The (110) face of Al2 Ge1 Mg1 N4 (Pmn21, no. 31) was studied in G0W0@r2SCAN, with the vacuum from r2SCAN, where its quasiparticle ionisation energy (IE) from G_0W_0 equals 6.81 eV and its E_vac − E_CBM (G_0W_0) equals 1.33 eV.
Within DFT-r2SCAN, Ca5Ir3O12 (P-62m) is found to have an atomic volume of 12.2 Å^3/atom.